Computed values

V4CrFe (No. 123) | HSEsol | lowest ω_opt(Γ) (< 0 if imaginary) 123.8 cm⁻¹